Calculated properties

Ti8Ta in I4/mmm by r²SCAN+D3(BJ) → volume per atom 17.1 Å^3/atom
Cu5Al2 in R-3m by MACE-MPA-0 (machine-learned potential) → volume per atom 12.9 Å^3/atom
HfTaB<sub>4</sub> in P6/mmm by r²SCAN+SOC → volume per atom 9.5 Å^3/atom
TaRu<sub>5</sub> in P-62m by PBEsol → volume per atom 14.0 Å^3/atom